Simulation summary

- Si(100)-(2×1), with one F on each dimer atom, etch step (*Ge)2(*GeF)SiF + HF(g) → (*Ge)(*GeF)SiF2 + *GeH (HF breaking the Si-Ge back bond; Ge in place of three of the site's Si neighbours), 1.18 nm² cell: r²SCAN+rVV10 (remark: its k-points omit Γ, so the gap may be too wide) calculated energy gap Eg of the thin slab with its surface states prior to the reaction 1.45 eV, calculated energy gap Eg of the thin slab with its surface states at the transition state 1.33 eV, calculated bandgap of the thin slab with surface states in the adsorbed-product configuration 1.54 eV
- hydroxylated monoclinic ZrO2(-111), with 4.5 bridging OH per nm², reaction O-H* + WF6 → O-WF5* + HF (first ligand exchange), 1.33 nm² cell: HSE06-D3(BJ)//r²SCAN+rVV10 (remark: other bonds change too) calculated band gap Eg of the thin slab with surface states at the transition-state geometry 3.65 eV
- bare β-Si3N4(0001), etch step *Si + *NH2 + HF(g) → *Si-F + NH3(g) (HF turning NH2 into NH3; once the site has reacted with 2 HF), 1.50 nm² cell: HSE06-D3(BJ)//r²SCAN+rVV10 (remark: the surface is metastable, as it has a lower form) calculated energy gap Eg of the thin slab with its surface states prior to the reaction 3.45 eV, slab valence band maximum (VBM) including surface states, relative to vacuum, before reaction -6.68 eV, vacuum-aligned LUMO level of the starting slab -3.22 eV
- (0001)-oriented 4H-SiC whose topmost Si atoms each carry one OH, etch step (*C)3Si(OH) + H2O(g) → (*C)2Si(OH)2 + *CH (H2O breaking the Si-C back bond), 0.98 nm² cell: HSE06-D3(BJ)//r²SCAN+rVV10 (remark: on the hexagonally stacked one of this polytype's two terraces) calculated energy gap Eg of the thin slab with its surface states prior to the reaction 3.38 eV, slab valence band maximum (VBM) including surface states, relative to vacuum, before reaction -6.29 eV, vacuum-aligned LUMO level of the starting slab -2.91 eV, calculated bandgap of the thin slab with surface states in the adsorbed-product configuration 3.33 eV
- bare (10-10) surface of GaN, etch step NF3(g) → 3 F (each on 1 Ga) + N (on 1 N), which frees N2 (NF3 breaking its N-F bond), 0.99 nm² cell: r²SCAN+rVV10 calculated energy gap Eg of the thin slab with its surface states prior to the reaction 1.92 eV, calculated energy gap Eg of the thin slab with its surface states at the transition state 0.74 eV, calculated bandgap of the thin slab with surface states in the adsorbed-product configuration 1.71 eV
- OH-terminated α-cristobalite SiO2(101) with 4.9 OH nm⁻² as single silanols, reaction O-H* + SiH2I2 → O-SiHI2* + H2 (first ligand exchange), 1.63 nm² cell: HSE06-D3(BJ)//r²SCAN+rVV10 calculated initial band gap Eg of the thin slab with its surface states 7.75 eV, highest occupied orbital energy E_HOMO of the unreacted slab (vacuum level at zero) -9.20 eV, E_LUMO − E_vac of the slab before reaction -1.44 eV, calculated band gap Eg of the thin slab with surface states at the transition-state geometry 4.77 eV, calculated thin-slab band gap including surface states after the reaction and removal of any gaseous product 5.57 eV, E_HOMO − E_vac of the slab after the reaction step with any gaseous product removed -7.52 eV
- amorphous Si2N2O with 1.7 NH2, 3.4 OH and 3.4 NH per nm², etch step (*NH)2(*O)SiF + HF(g) + H2O(g) → (*NH)2SiF2 + *OH + H2O(g) (HF breaking the Si-O back bond, with H2O as the proton's relay), at the Si that starts bonded to F at 1.59, O at 1.64, N at 1.69 and N at 1.71 Å, whose 1.64 Å bond breaks, 1.18 nm² cell: HSE06-D3(BJ)//r²SCAN+rVV10 (remark: its edge-sharing tetrahedra may be unusually reactive; one patch of a glass that a learned potential made; one site of one small amorphous model; the surface is metastable, as it has a lower form) calculated thin-slab band gap including surface states after the reaction step and removal of any gaseous product 5.26 eV, vacuum-referenced energy of the slab's highest occupied state after reaction and desorption of any volatile product -6.51 eV, vacuum-referenced energy of the slab's lowest unoccupied state after reaction and desorption of any volatile product -1.25 eV
- bare rutile SnO2(110), etch step HCl(g) → Cl (on 1 Sn) + H (on 1 O) (HCl splitting its H-Cl bond, starting over Sn and O), 1.29 nm² cell: HSE06-D3(BJ)//r²SCAN+rVV10 (remark: sensitive to the slab's thickness) calculated energy gap Eg of the thin slab with its surface states prior to the reaction 2.39 eV, slab valence band maximum (VBM) including surface states, relative to vacuum, before reaction -8.66 eV, vacuum-aligned LUMO level of the starting slab -6.28 eV, calculated bandgap of the thin slab with surface states in the adsorbed-product configuration 2.42 eV